When the reaction O-Zr(NEtMe)(OH)2* + H2O → O-Zr(OH)3* + HNEtMe (co-reactant's ligand exchange; following O-H* + Zr(NEtMe)4 → O-Zr(NEtMe)3* + HNEtMe and then O-Zr(NEtMe)3* + H2O → O-Zr(NEtMe)2(OH)* + HNEtMe and then O-Zr(NEtMe)2(OH)* + H2O → O-Zr(NEtMe)(OH)2* + HNEtMe; the grafted Zr is bonded to one O and one OH of the surface) on α-cristobalite SiO$_2$(101) slab with 4.9 single Si–OH groups per square nanometer of surface (calculated in a cell of 1.63 square nanometers) is calculated with r2SCAN+rVV10 (remark: charges from the smooth valence density), the Bader charge on the reacting Zr atom in the transition state is 2.65 e, the Bader charge on the reacting N atom in the transition state is -1.29 e, the Bader charge on the reacting O atom in the transition state is -1.32 e and the Bader charge on the reacting H atom in the transition state is 0.60 e.

We ran optB86b-vdW on a parallel bilayer of GaSe-type AlS on HfS2 sliding from AbC AbbA to AbC BccB stacking (stacking written from the bottom layer up, anion sites capitalized, lattice mismatch fully accommodated by strain) (remark: not checked against measurements) and found that its a-axis lattice constant is 3.586 angstrom, its change in the potential step ΔV = V(vacuum above) − V(vacuum below) is -57.6 mV, its switchable 2D sheet polarization (half the size of the change in dipole per area normal to the plane) is 0.255 pC/m and its peak interlayer shear stress (out of AbC AbbA stacking) is 388 MPa.

We ran optB88-vdW on rev-vdW-DF2 geometries on an ordered monolayer of the thiol C12H10S (R-SH → RS* + ½ H2, R = biphenyl-4-yl) on bare NiAl(110) (remark: not checked against measurements; a small difference, which magnifies errors) and found that its ΔE per added molecule (3.46 → 4.33 molecules/nm², ΔE < 0 favorable) is -2.4 eV.

When an O atom (bonded to 3 In; 2.74 Å from the defect) at interstitial H (charge +1; as a hydroxyl; nearest metals Ga at 2.2 Å, Zn at 2.4 Å, Ga at 2.7 Å, In at 2.8 Å and In at 2.9 Å) in amorphous In-Ga-Zn oxide (In:Ga:Zn = 1:4:1) is calculated with r2SCAN (remark: not checked against measurements; a learned potential made the glass; without the cell's charged background, about 0.2 eV higher per unit of positive charge; with the core hole its sign may differ), the initial-state contribution to the O 1s binding energy shift from the average over O atoms in the defect-free film is -0.59 eV and the O 1s binding energy shift without final-state effects, relative to the same atom in the absence of the defect is 0.20 eV.